Formula  Symmetry  System  Method  Remark  Surface energy γ [J/m^2]
Ga5P2As2Sb  C2  (100) surface, 17.9 Å film  TM  doubtful: it includes the strain energy of another functional's geometry  1.0
(1 0 0)-oriented Nb1 Ta3 V1 surface  C2/m  19.8 Å thick layer  PET-OMat-S (machine-learned potential)  -  2.3
(1 0 1)-oriented Al1 Cu1 Se2 surface  P42/m  4.2 Å thick layer  r2SCAN+D3(BJ)  -  0.5
(0 0 1)-oriented Ag1 Hf1 surface  P4/nmm  13.1 Å thick layer  HSE06  doubtful: it includes the strain energy of another functional's geometry  2.9